ligand exchange reaction [La(H$_2$O)$_9$]³⁺ + C$_2$H$_4$NO$_2$⁻ → [La(C$_2$H$_4$NO$_2$)(H$_2$O)$_8$]²⁺ + H$_2$O in water, ligand, in any protonation state: glycinate by r2SCAN-D4/SMD//B3LYP-D4 with 12 explicit outer waters (remark: the same calculation in ωB97M-V/SMD missed its lab check; the method's mean absolute error on like measurements is 1.9 log units) => decadic logarithm of the complexation constant at 25 °C 2.7
the aqueous equilibrium [Y(HO2)2(H2O)5]⁺ + HO2⁻ ⇌ [Y(HO2)3(H2O)3] + 2 H2O, ligand, in any protonation state: peroxide by PBE0-D3(BJ)/SMD//B3LYP-D4 with 12 explicit outer waters (remark: the same calculation in ωB97M-V/SMD missed its lab check; the method's mean absolute error on like measurements is 2.2 log units) => decadic logarithm of the complexation constant at 25 °C 5.9